According to HSE, a neutral cesium self-interstitial (Csᵢ) in CsB₃H₃ (Fm3̄m) (supercell of 28 atoms) has a theoretical widest band gap in the vicinity of the Fermi level of 4.076 eV and a theoretical gap between the highest occupied and lowest unoccupied levels of 0.000 eV.